Simulation summary

Q: What does DFT-r2SCAN give for the (010) surface of Mg2PtAg3O6 [C2/m] (13.8 Å film)?
A: The density of states N(E) averaged over approximately EF ± 0.2 eV is 0.547 states/eV per atom.

Task: estimate the DFT-HSE06 result for a (100)-oriented surface of Al3Ni5 [Pbam] (film 4.9 angstroms in thickness).
Answer: density of states N(E) averaged over approximately EF ± 0.2 eV 0.466 states/eV per atom

Task: estimate the DFT-r2SCAN result for a (311)-oriented surface of Ir3Nb [Pm-3m] (film 4.7 angstroms in thickness).
Answer: density of states N(E) averaged over approximately EF ± 0.2 eV 0.816 states/eV per atom

Task: estimate the DFT-r2SCAN result for a (11-20)-oriented surface of LaLuO2 [R-3m] (film 10.1 angstroms in thickness).
Answer: density of states N(E) averaged over approximately EF ± 0.2 eV 0.416 states/eV per atom

Q: What does r2SCAN+SOC give for a (001)-oriented surface of Pt2Rh2Ti3 [C2/m] (film 18.8 angstroms in thickness)?
A: The density of states N(E) averaged over approximately EF ± 0.2 eV is 0.707 states/eV per atom.

Q: What does r2SCAN+SOC give for a (001)-oriented surface of In6LaRh4 [I-42m] (film 14.9 angstroms in thickness)?
A: The density of states N(E) averaged over approximately EF ± 0.2 eV is 0.502 states/eV per atom.

Task: estimate the r2SCAN+rVV10 result for the (010) surface of SrNi2Ga2 [Fddd] (7.8 Å film).
Answer: density of states N(E) averaged over approximately EF ± 0.2 eV 0.572 states/eV per atom

Task: estimate the DFT-PBEsol result for a (101)-oriented film of GaHf2Ni2 (ca. 12 Å thick, in the ordered crystal's own setting, outermost Ni sites occupied by Pt).
Answer: density of states N(E) averaged over approximately EF ± 0.2 eV 0.680 states/eV per atom

Q: What does DFT (LDA) give for a (010)-oriented surface of B6Ni3Y2 [Cmmm] (film 4.3 angstroms in thickness)?
A: The density of states N(E) averaged over approximately EF ± 0.2 eV is 0.666 states/eV per atom.

Task: estimate the DFT-r2SCAN result for Mo2V3 [R-3m].
Answer: density of states N(E) averaged over approximately EF ± 0.2 eV 0.825 states/eV per atom

Task: estimate the DFT (LDA) result for a (001)-oriented surface of Cr2ScTe4 [C2/m] (film 6.1 angstroms in thickness).
Answer: density of states N(E) averaged over approximately EF ± 0.2 eV 1.088 states/eV per atom, spin polarisation in the vicinity of the Fermi level -5.08 % and maximum spin magnetic moment on a single atom 0.676 μB

Q: What does HISS give for a (11-20)-oriented film of C2MoSc (ca. 8 Å thick, in the ordered crystal's own setting, outermost Sc sites occupied by Y)?
A: The density of states N(E) averaged over approximately EF ± 0.2 eV is 0.107 states/eV per atom, the spin polarisation in the vicinity of the Fermi level is 97.33 % and the maximum spin magnetic moment on a single atom is 0.821 μB.